Simulation summary

Q: What does r2SCAN+D3(BJ) give for the (100) surface of CaY2O2 (space group I4/mmm) (9.7 Å film)?
A: The surface energy is 0.9 J/m2.

Q: What does SCAN+rVV10 give for the IrAsTe(110) surface (space group P21/c) (13.1 Å film) (remark: doubtful: it includes the strain energy of another functional's geometry)?
A: The surface energy is 1.8 J/m2.

Q: What does r2SCAN give for the Co3Ti(100) surface (space group I4/mmm) (3.6 Å film) (remark: doubtful: it includes the strain energy of another functional's geometry)?
A: The surface energy is 2.4 J/m2.

Task: estimate the vdW-DF3-opt1 result for the CuAg8(001) surface (space group P-1) (18.3 Å film) (remark: doubtful: it includes the strain energy of another functional's geometry).
Answer: surface energy 1.2 J/m2

Task: estimate the PBEsol result for the (11-20) surface of Fe3Co2Ni2 (space group R3m) (4.9 Å film).
Answer: surface energy 2.7 J/m2

Q: What does r2SCAN give for the FeMnS3(010) surface (space group P21/m) (4.8 Å film) (remark: doubtful)?
A: The surface energy is 0.6 J/m2.

Q: What does PBEsol give for the MgSe2(001) surface (space group C2/m) (9.7 Å film)?
A: The surface energy is 0.5 J/m2.

Q: What does PBEsol give for the ZnCaAs(010) surface (space group C2/m) (8.4 Å film)?
A: The surface energy is 0.7 J/m2.

Task: estimate the r2SCAN+SOC result for the Zr4ScN5(110) surface (space group I4/m) (10.1 Å film) (remark: doubtful: it includes the strain energy of another functional's geometry).
Answer: surface energy 2.4 J/m2

Task: estimate the HSE06 result for the MoTi4C4(001) surface (space group I4/m) (4.3 Å film) (remark: doubtful: it includes the strain energy of another functional's geometry).
Answer: surface energy 1.8 J/m2

Q: What does HSE06 give for the (110) surface of VS (vanadium monosulfide) (space group Pnma) (4.1 Å film) (remark: doubtful: it includes the strain energy of another functional's geometry)?
A: The surface energy is 1.1 J/m2.

Q: What does SG4 give for the RhIr2(101) surface (space group P4/mmm) (10.5 Å film) (remark: doubtful: it includes the strain energy of another functional's geometry)?
A: The surface energy is 3.1 J/m2.

Q: What does HISS+SOC give for the Cd2Rb3Cl7(001) surface (space group I4/mmm) (13.1 Å film) (remark: doubtful: it includes the strain energy of another functional's geometry)?
A: The surface energy is 0.1 J/m2.

Task: estimate the r2SCAN result for the (001) surface of cotunnite PbCl2 (space group Pnma) (14.9 Å film).
Answer: surface energy 0.3 J/m2

Q: What does BLYP give for the SnRuCa(100) surface (space group P4/nmm) (9.0 Å film) (remark: doubtful: it includes the strain energy of another functional's geometry)?
A: The surface energy is 0.8 J/m2.

Task: estimate the PBEsol result for the Au3Nb2(110) surface (space group I4/mmm) (6.1 Å film).
Answer: surface energy 1.9 J/m2

Task: estimate the HSE06 result for the Ga2Cu2ScMg(11-20) surface (space group P-3m1) (4.2 Å film) (remark: doubtful: it includes the strain energy of another functional's geometry).
Answer: surface energy 1.3 J/m2

Task: estimate the PBEsol result for the PbTe2(001) surface (space group Pnnm) (7.1 Å film).
Answer: surface energy 0.3 J/m2

Q: What does r2SCAN give for the (110) surface of RhInBi (space group F-43m) (20.5 Å film)?
A: The surface energy is 0.8 J/m2.

Q: What does HSE06 give for the Al2BP2As(11-20) surface (space group P3m1) (9.2 Å film) (remark: doubtful: it includes the strain energy of another functional's geometry)?
A: The surface energy is 0.8 J/m2.

Q: What does PBEsol give for the TlAcSe2(11-20) surface (space group R-3m) (9.0 Å film)?
A: The surface energy is 0.6 J/m2.

Task: estimate the vdW-DF2 result for the HgMgS2(100) surface (space group Pna21) (14.2 Å film) (remark: doubtful: it includes the strain energy of another functional's geometry).
Answer: surface energy 0.5 J/m2

Q: What does CHGNet 0.3.0 (machine-learned potential) give for the Ti2Ge(10-10) surface (space group P-62m) (17.9 Å film)?
A: The surface energy is 1.3 J/m2.

Q: What does vdW-DF-cx give for the (100) surface of LuScO3 (lutetium scandate) (space group Pnma) (8.4 Å film) (remark: doubtful: it includes the strain energy of another functional's geometry)?
A: The surface energy is 1.6 J/m2.

Task: estimate the AM05 result for the AuCaP(11-20) surface (space group P63/mmc) (8.5 Å film) (remark: doubtful: it includes the strain energy of another functional's geometry).
Answer: surface energy 1.0 J/m2

Task: estimate the r2SCAN+SOC result for the Mo8W(100) surface (space group I4/mmm) (9.4 Å film) (remark: doubtful: it includes the strain energy of another functional's geometry).
Answer: surface energy 3.5 J/m2

Task: estimate the r2SCAN+SOC result for the (110) surface of Au3InSb2 (space group I4/mmm) (8.4 Å film) (remark: doubtful: it includes the strain energy of another functional's geometry).
Answer: surface energy 0.4 J/m2

Q: What does r2SCAN+D3(BJ)+SOC give for the (11-20) surface of Mg2CdHgTe4 (space group P3m1) (9.2 Å film) (remark: doubtful: it includes the strain energy of another functional's geometry)?
A: The surface energy is 0.4 J/m2.

Q: What does HISS give for the Ba3SiI2(010) surface (space group Fddd) (6.9 Å film) (remark: doubtful: it includes the strain energy of another functional's geometry)?
A: The surface energy is 0.3 J/m2.

Task: estimate the LDA result for the PdCoLaP2(110) surface (space group P4/nmm) (4.1 Å film) (remark: doubtful: it includes the strain energy of another functional's geometry).
Answer: surface energy 1.4 J/m2

Q: What does HSE06 give for the (110) surface of Ba2Sr8Mg (space group C2/m) (18.2 Å film) (remark: doubtful: it includes the strain energy of another functional's geometry)?
A: The surface energy is 0.4 J/m2.

Task: estimate the PET-OMat-S (machine-learned potential) result for the (010) surface of CsZnInP2 (space group C2/m) (6.2 Å film).
Answer: surface energy 0.4 J/m2